First-principles data

Q: What does r2SCAN meta-GGA give for a Zn atom (bonded to 4 O; 3.22 Å from the defect) at interstitial H (charge +1; as a hydroxyl; nearest metals In at 2.4 Å, In at 2.4 Å, Ga at 2.4 Å, Zn at 2.6 Å and Zn at 3.2 Å) in amorphous In-Ga-Zn oxide (In:Ga:Zn = 3:1:2) (remark: not checked against measurements; a learned potential made the glass; without the cell's charged background, about 0.2 eV higher per unit of positive charge; with the core hole its sign may differ)?
A: The Zn 1s binding energy shift in the initial-state approximation, relative to the Zn mean in the pristine film is -0.12 eV and the initial-state Zn 1s core-level binding energy shift relative to the same atom in the defect-free structure is 0.08 eV.

Task: estimate the r2SCAN meta-GGA result for a Zn atom (with a share of the trapped electrons; neighbours O at 2.00, 2.05 and 2.12 Å; nearest metal Zn at 2.61 Å; 1.41 Å from the defect) at an O vacancy (charge 0; the missing O was bonded to 1 Ga and 3 Zn; nearest metals Zn at 1.4 Å, Zn at 1.8 Å, Zn at 1.9 Å, Ga at 3.0 Å and Zn at 3.4 Å) in amorphous Ga-Zn-O with Ga:Zn = 1:5 (remark: not checked against measurements; a learned potential made the glass; includes a lasting rearrangement of the glass; with the core hole its sign may differ).
Answer: Zn 1s binding energy shift in the initial-state approximation, relative to the Zn mean in the pristine film 0.47 eV and initial-state Zn 1s core-level binding energy shift relative to the same atom in the defect-free structure 0.45 eV

Q: What does r2SCAN meta-GGA give for a Zn atom (bonded to 4 O; 2.72 Å from the defect) at interstitial H (charge +1; as a hydroxyl; nearest metals Ga at 2.5 Å, In at 2.7 Å, Zn at 2.7 Å, Zn at 2.7 Å and Zn at 2.9 Å) in amorphous 1:1:2 indium-gallium-zinc oxide (remark: not checked against measurements; a learned potential made the glass; without the cell's charged background, about 0.2 eV higher per unit of positive charge; with the core hole its sign may differ)?
A: The Zn 1s binding energy shift in the initial-state approximation, relative to the Zn mean in the pristine film is 0.55 eV and the initial-state Zn 1s core-level binding energy shift relative to the same atom in the defect-free structure is 0.26 eV.

Q: What does r2SCAN meta-GGA give for a Zn atom (neighbours O at 1.91, 1.94 and 1.96 Å; H at 1.67 Å; nearest metal Zn at 2.76 Å; 1.67 Å from the defect) at interstitial H (charge -1; as H on metal; nearest metals Zn at 1.7 Å, Zn at 1.7 Å, Zn at 1.9 Å, Zn at 3.1 Å and Zn at 3.2 Å) in amorphous In-Zn oxide (In:Zn = 1:5) (remark: not checked against measurements; a learned potential made the glass; usually not the lowest form at this charge; without the cell's charged background, about 0.2 eV higher per unit of positive charge; with the core hole its sign may differ)?
A: The Zn 1s binding energy shift in the initial-state approximation, relative to the Zn mean in the pristine film is 0.88 eV and the initial-state Zn 1s core-level binding energy shift relative to the same atom in the defect-free structure is 0.81 eV.

Q: What does r2SCAN meta-GGA give for a Zn atom (bonded to 4 O; 3.59 Å from the defect) at an O vacancy (charge +2; the missing O was bonded to 2 Ga and 1 Zn; nearest metals Ga at 2.5 Å, Zn at 2.7 Å, Ga at 2.7 Å, Ga at 2.9 Å and Ga at 3.1 Å) in amorphous 1:2:1 indium-gallium-zinc oxide (remark: not checked against measurements; a learned potential made the glass; without the cell's charged background, about 0.2 eV higher per unit of positive charge; with the core hole its sign may differ)?
A: The Zn 1s binding energy shift in the initial-state approximation, relative to the Zn mean in the pristine film is 0.04 eV and the initial-state Zn 1s core-level binding energy shift relative to the same atom in the defect-free structure is 0.08 eV.

Task: estimate the r2SCAN meta-GGA result for a Zn atom (bonded to 4 O; 2.55 Å from the defect) (the lower in shift of 2 such) at interstitial H (charge -1; as a hydroxyl; nearest metals Zn at 2.6 Å, Zn at 2.6 Å, In at 2.6 Å, In at 2.8 Å and In at 2.8 Å) in amorphous 2:1:3 indium-gallium-zinc oxide (remark: not checked against measurements; a learned potential made the glass; it may ionize in a larger cell; metals trap two of the electrons, and in HSE06 such forms are almost never as stable as charge +1; includes a lasting rearrangement of the glass; without the cell's charged background, about 0.2 eV higher per unit of positive charge; with the core hole its sign may differ).
Answer: Zn 1s binding energy shift in the initial-state approximation, relative to the Zn mean in the pristine film -0.02 eV and initial-state Zn 1s core-level binding energy shift relative to the same atom in the defect-free structure 0.05 eV

Task: estimate the r2SCAN meta-GGA result for a Zn atom (bonded to 4 O; 3.58 Å from the defect) at an O vacancy holding one H (charge +1; as H on metal; the missing O was bonded to 1 Ga and 2 Zn; nearest metals Ga at 1.8 Å, Zn at 1.9 Å, Zn at 2.4 Å, Zn at 3.3 Å and Zn at 3.4 Å) in amorphous Ga-Zn-O with Ga:Zn = 1:2 (remark: not checked against measurements; a learned potential made the glass; without the cell's charged background, about 0.2 eV higher per unit of positive charge; with the core hole its sign may differ).
Answer: Zn 1s binding energy shift in the initial-state approximation, relative to the Zn mean in the pristine film -0.09 eV and initial-state Zn 1s core-level binding energy shift relative to the same atom in the defect-free structure 0.08 eV

Q: What does r2SCAN meta-GGA give for a Zn atom (bonded to 4 O; 3.65 Å from the defect) at interstitial H (charge -1; as a hydroxyl; nearest metals Zn at 2.5 Å, Ga at 2.6 Å, Ga at 2.6 Å, Zn at 2.7 Å and Zn at 2.9 Å) in amorphous Ga-Zn-O with Ga:Zn = 1:1 (remark: not checked against measurements; a learned potential made the glass; metals trap two of the electrons; without the cell's charged background, about 0.2 eV higher per unit of positive charge; with the core hole its sign may differ)?
A: The Zn 1s binding energy shift in the initial-state approximation, relative to the Zn mean in the pristine film is -0.10 eV and the initial-state Zn 1s core-level binding energy shift relative to the same atom in the defect-free structure is 0.02 eV.